DFT results

Calculations on neutral V_Pt in ScPtSi (scandium platinum silicide) (space group Pnma) with r2SCAN yield a ΔM_tot per vacancy of 0.00 μ_B.
Calculations on the (001) facet of Nb3P (niobium phosphide) (space group P42/n) with r2SCAN yield a vacuum work function of 4.11 eV.
Calculations on CuNbO3 (space group C2/m) with the study of doping limits (r2SCAN, against HSE06's band edges) yield an n-type dopability limit below the conduction-band minimum (CBM) of 0.86 eV and an E_pin(p-type) − E_VBM of 0.82 eV.
Calculations on Ca4IrO6 (space group R-3c) with HSE06 yield a theoretical minimum direct band gap of 1.31 eV.
With r2SCAN, we obtain for TaNb4C4 (tantalum niobium carbide) (space group I4/m) a mass per unit volume of 9.02 g/cm3, a decomposition energy ΔE_d (compound minus competing phases) of 40 meV atom⁻¹, an E_coh of 7.77 eV atom⁻¹ and a density of states at the Fermi level of 0.34 per eV per atom.
With r2SCAN, we obtain for neutral V_N in UHf4N5 (uranium hafnium nitride) (space group R-3m) (N-rich) an energy of formation of 3.43 eV.
Calculations on the (110) facet of Zr2Ir6B (zirconium iridium boride) (space group Fm-3m) with r2SCAN yield a vacuum work function of 4.50 eV.
With r2SCAN+U, we obtain for MnGe2O6 (space group P42/mnm) a modulus of elasticity in shear of 144 GPa and a tensile modulus of 363 GPa.